DFT results

According to rev-vdW-DF2//r2SCAN+rVV10, the reaction Si-H* + Hf(OMe)4 → Si-Hf(OMe)3* + MeOH (ligand exchange on a hydrogen-ended surface) on H-covered Si(100)-(2×1) at 1 ML (one H per dimer atom) (lateral cell area of 1.18 nm²) (remark: not checked against measurements) has an activation barrier from the adsorbed state of 1.07 eV, a relative energy of the transition state (zero = separated reactants) of 0.63 eV, an energy barrier of the reverse surface reaction, from adsorbed products of 0.65 eV and a max(E_j − E_i) over all states i and later states j of the reaction path, including the desorbed state of 1.15 eV. At the rev-vdW-DF2//r2SCAN+rVV10 level, the etch step (*O)3SiH + HCl(g) → (*O)3SiCl + H2(g) (HCl replacing H) on α-cristobalite SiO2(101) with 4.9 Si-H per nm² (1.63 nm² cell) (remark: r2SCAN+rVV10 missed its lab check on barriers) shows an energy barrier from the adsorbed reactants to the transition state of 1.70 eV, a transition state energy E_TS referenced to the free reactants of 1.45 eV, a backward activation energy E_a,b (adsorbed products as reference) of 2.42 eV and a max(E_later − E_earlier) over all pairs of states on the reaction pathway, desorption included of 1.70 eV.